Computed values

r²SCAN+rVV10, for the best-conducting or the mean polarisation run on BaCu2Ga (P63/mmc) finished: lowest plasmon energy ħω_p (highest-conductivity or averaged polarization) = 3.09 eV
r²SCAN, for the best-conducting or the mean polarisation run on KBi (P4/mmm) finished: lowest plasmon energy ħω_p (highest-conductivity or averaged polarization) = 3.65 eV
r²SCAN, for the best-conducting or the mean polarisation run on Li2MgGa3 (I41/amd) finished: lowest plasmon energy ħω_p (highest-conductivity or averaged polarization) = 13.07 eV
r²SCAN+rVV10, for the best-conducting or the mean polarisation run on AgSn2SbTe4 (Cmmm, No. 65) (remark: above a zero of ε1 at 0.24 eV that is too damped to count) finished: lowest plasmon energy ħω_p (highest-conductivity or averaged polarization) = 15.21 eV